First-principles data

Q: What does r2SCAN meta-GGA give for Ca$_{2}$IrC (#123)?
A: The color coordinate L* is 67, the colour parameter a* is 0.00, the color parameter b* is 7 and the CIELAB chroma is 7.

Task: estimate the r²SCAN+U result for UV3O10 (P-1).
Answer: density-of-states mass of conduction electrons 9.5 m_0, conduction band effective density of states N$_{c}$ at 300 K 7.4e+20 cm⁻³, separation between the lowest conduction band and the next one of the same spin 0.00 eV, hole effective mass m$_{p}$* 17 m_0, density of states effective mass of holes 14 m_0 and hole effective density of states (Nv) at 300 K 1.3e+21 cm⁻³

Q: What does r2SCAN meta-GGA give for NbCoPt$_{2}$ (#123)?
A: The main component V$_{zz}$ of the EFG tensor at Nb is -3.10 ×10²¹ V/m², the EFG asymmetry parameter η at the Nb site is 0.00, the Nb quadrupolar coupling magnitude is 24.0 MHz, the highest NQR transition frequency for Nb is 4.00 MHz, the main component V$_{zz}$ of the EFG tensor at Co is -2.52 ×10²¹ V/m² and the EFG asymmetry parameter η at the Co site is 0.00.

Task: estimate the r2SCAN meta-GGA result for Tl2SrTa2O7 (I4/mmm).
Answer: in-plane (ab) electron effective mass 0.32 m_0